Calculated properties

compound, space group, case, functional, remark, result, experiment
Co₃W₂P, P6₃/mmc, -, r2SCAN, -, density 13.74 g/cm^3; formation energy with respect to competing phases 68 meV per atom; cohesion energy 5.74 eV atom⁻¹; density of states at the Fermi level 0.79 per eV per atom, -
Sr₆Sb₃O, Cmc2₁, -, "r2SCAN+rVV10, for the best-conducting or the mean polarisation", above a zero of ε1 at 0.77 eV that is too damped to count, energy of the lowest-lying plasmon mode for the most conducting or the mean polarization 10.88 eV, -
Rh₅Fe₂Ge, Pbam, -, r2SCAN, -, formation energy from the elements -0.30 eV atom⁻¹, -
W₄Ta₅, I4/mmm, (109) surface plane, r2SCAN, -, surface energy 3.00 J/m2, -
WSn₃O₆, P1, -, r2SCAN, without LO-TO splitting, highest phonon wavenumber at q = 0 (without LO–TO splitting) 846 cm⁻¹, -
Al₃Zr₅N, P6₃/mcm, -, r2SCAN, -, bulk elastic modulus 120 GPa, -
eta-Hf₃N₂, -, -, "phonons alone in r2SCAN, at 300 K", -, electron mean free path λ at 300 K (r2SCAN) 7.3 nm, -
wollastonite (CaSiO3), P-1, -, r2SCAN, -, bulk elastic modulus 103 GPa, "CaSiO3 (cubic perovskite, Pm-3m): bulk modulus 232 GPa (extrapolated to zero pressure, with K' = 4.8, multiple-anvil P-V-T)"